Simulation summary

When the (101) surface of BiFeO3 (Pcca) (slab: large) is calculated with the study of adsorption in HSE06+D4 (starting from r²SCAN's structures), the ΔE_ads(OH) at the HSE06-D4 level is 1.33 eV. When the (0001) surface of TiCu3 intermetallic (P63/mmc) is calculated with the study of adsorption in HSE06+D4 (starting from r²SCAN's structures), the ΔE_ads(OH) at the HSE06-D4 level is -0.39 eV. When the (001) surface of samarium titanium oxide Sm2Ti2O7 (P21) is calculated with the study of adsorption in HSE06+D4 (starting from r²SCAN's structures), the ΔE_ads(OH) at the HSE06-D4 level is 1.89 eV. When GeMoO6Zn(001) (P-421m) is calculated with the study of adsorption in HSE06+D4 (starting from r²SCAN's structures), the ΔE_ads(OH) at the HSE06-D4 level is 2.86 eV. We ran the study of adsorption in HSE06+D4 (starting from r²SCAN's structures) on monoclinic Bi2O3(010) (slab: large) and found that its ΔE_ads(OH) at the HSE06-D4 level is 1.85 eV. We ran the study of adsorption in HSE06+D4 (starting from r²SCAN's structures) on the (111) surface of Cu3AuH (Pm-3m) and found that its ΔE_ads(OH) at the HSE06-D4 level is 0.00 eV. We ran the study of adsorption in HSE06+D4 (starting from r²SCAN's structures) on the (001) surface of calcium hafnium oxide Ca4Hf3O10 (Pbca) (slab: large) and found that its ΔE_ads(OH) at the HSE06-D4 level is 1.31 eV. When the (010) surface of calcium neodymium aluminum oxide CaNdAlO4 (Cmcm) is calculated with the study of adsorption in HSE06+D4 (starting from r²SCAN's structures), the ΔE_ads(OH) at the HSE06-D4 level is 1.39 eV. We ran the study of adsorption in HSE06+D4 (starting from r²SCAN's structures) on the (0001) surface of lutetium gold oxide LuAu3O6 (P3121) (slab: large) and found that its ΔE_ads(OH) at the HSE06-D4 level is 2.31 eV. When the (100) surface of MgZnInIrTeO8 (P21) (slab: large) is calculated with the study of adsorption in HSE06+D4 (starting from r²SCAN's structures), the ΔE_ads(OH) at the HSE06-D4 level is 1.29 eV. We ran the study of adsorption in HSE06+D4 (starting from r²SCAN's structures) on the (011) surface of Sc3InO6 (Pcca) and found that its ΔE_ads(OH) at the HSE06-D4 level is 1.03 eV. We ran the study of adsorption in HSE06+D4 (starting from r²SCAN's structures) on the (010) surface of zinc titanium molybdenum oxide ZnTiMoO6 (Pbcn) (slab: large) and found that its ΔE_ads(OH) at the HSE06-D4 level is 2.38 eV. We ran the study of adsorption in HSE06+D4 (starting from r²SCAN's structures) on wolframite-type O4ScTa(010) (slab: large) and found that its ΔE_ads(OH) at the HSE06-D4 level is 1.98 eV.